DFT results

We ran rVV10 on Mn2Co4SiSb in R-3m and found that its near-Fermi-level density of states (DOS, window half-width ≈ 0.2 eV) is 0.322 states/eV per atom, its spin polarization near EF is 63.35 % and its maximum local spin moment is 3.184 μ_B.
We ran DFT-PBE on IrPt3Ge2Si2 in Pm and found that its near-Fermi-level density of states (DOS, window half-width ≈ 0.2 eV) is 0.282 states/eV per atom.
When ZrTa2WC4 in Cmmm ((010) plane strained biaxially by +3%) is calculated with PW91, the near-Fermi-level density of states (DOS, window half-width ≈ 0.2 eV) is 0.337 states/eV per atom.
When ZrMoN2 in R-3m (5 GPa) is calculated with TPSS, the near-Fermi-level density of states (DOS, window half-width ≈ 0.2 eV) is 0.510 states/eV per atom and the average electron speed at the Fermi level is 4.915 10⁵ m/s.
We ran DFT (LDA) on TaC in R3m and found that its near-Fermi-level density of states (DOS, window half-width ≈ 0.2 eV) is 0.358 states/eV per atom and its average electron speed at the Fermi level is 3.212 10⁵ m/s.
We ran DFT-PBEsol on ZrTiNbN3 in Imm2 ((001) plane strained biaxially by -0.8%) and found that its near-Fermi-level density of states (DOS, window half-width ≈ 0.2 eV) is 0.384 states/eV per atom, its E_strained − E_unstrained is 2.385 meV per atom and its average of the two in-plane principal stresses (tension taken as positive) is -4.470 GPa.
When Hg5Te3S2 in I4/mmm is calculated with DFT (LDA), the near-Fermi-level density of states (DOS, window half-width ≈ 0.2 eV) is 0.469 states/eV per atom.
We ran WC on ScTaV2Re2 in Imm2 (at 8 GPa) and found that its near-Fermi-level density of states (DOS, window half-width ≈ 0.2 eV) is 0.457 states/eV per atom.
We ran DFT-PBE on fcc Ca in Fm-3m (under uniaxial strain of -3% in the [001] direction, other dimensions fixed) and found that its near-Fermi-level density of states (DOS, window half-width ≈ 0.2 eV) is 1.287 states/eV per atom, its E_strained − E_unstrained is 2.776 meV per atom and its uniaxial stress (tension positive) is -0.645 GPa.
We ran vdW-DF-cx on SrTiNi2As2 in R3m and found that its near-Fermi-level density of states (DOS, window half-width ≈ 0.2 eV) is 0.329 states/eV per atom.
We ran DFT-PBE on high-temperature hexagonal CsCuCl3 in P63/mmc (at 2 GPa) and found that its near-Fermi-level density of states (DOS, window half-width ≈ 0.2 eV) is 0.725 states/eV per atom, its spin polarization near EF is -94.89 % and its maximum local spin moment is 0.525 μ_B. As measured, CsCuCl3 (phase not stated) at ambient pressure has an ordered moment of 0.58 μB (for Cu, 4.2 K, neutron diffraction).
When HfCoIr2Si4 in Pm ((001) plane strained biaxially by -3%) is calculated with DFT-PBEsol, the near-Fermi-level density of states (DOS, window half-width ≈ 0.2 eV) is 0.384 states/eV per atom, the E_strained − E_unstrained is 28.29 meV per atom and the average of the two in-plane principal stresses (tension taken as positive) is -10.68 GPa.